zirconium tantalum niobium nitride ZrTa3NbN6 [P6322, No. 182] by DFT-r2SCAN → shear modulus 187 GPa, modulus of elasticity 461 GPa
Ba4In2Te2Se5 [P4/mbm, No. 127] by r²SCAN+rVV10 → shear modulus 18 GPa, modulus of elasticity 46 GPa
Cr16O23 [P2] by r²SCAN+U → shear modulus 113 GPa, modulus of elasticity 288 GPa
Ba3FeWMoO9 [P4mm, No. 99] by DFT-r2SCAN → shear modulus 85 GPa, modulus of elasticity 210 GPa
Li4PdGeTe [R3m, No. 160] by DFT-r2SCAN → shear modulus 10 GPa, modulus of elasticity 27 GPa
Pd-Zn-Al compound Pd4ZnAl3 [R3, No. 146] by DFT-r2SCAN → shear modulus 47 GPa, modulus of elasticity 128 GPa
HfAs2S2 [R-3m, No. 166] by r²SCAN+rVV10 → shear modulus 21 GPa, modulus of elasticity 52 GPa
Mg-Rh-Pt compound Mg4RhPt [I422, No. 97] by DFT-r2SCAN → shear modulus 36 GPa, modulus of elasticity 93 GPa
PF3·2HF [P1, No. 1] by r²SCAN+rVV10 → shear modulus 5 GPa, modulus of elasticity 13 GPa
nickel oxide Ni7O8 [Fm-3m, No. 225] by DFT-r2SCAN → shear modulus 95 GPa, modulus of elasticity 244 GPa
VBO4 [P3121, No. 152] by r²SCAN+U → shear modulus 40 GPa, modulus of elasticity 88 GPa
CsRbCdSnTe4 [Fdd2, No. 43] by r²SCAN+rVV10 → shear modulus 5 GPa, modulus of elasticity 14 GPa
Ra3GaN3 [P63/m] by DFT-r2SCAN → shear modulus 16 GPa, modulus of elasticity 42 GPa
zirconium beryllium boride Zr3BeB5 [P-62m, No. 189] by DFT-r2SCAN → shear modulus 218 GPa, modulus of elasticity 491 GPa
Nb2Mo2C3 [C2/m] by DFT-PBEsol → shear modulus 135 GPa, modulus of elasticity 339 GPa
vacancy-ordered double perovskite Cs2TeCl6 by r²SCAN+rVV10 → shear modulus 9 GPa, modulus of elasticity 22 GPa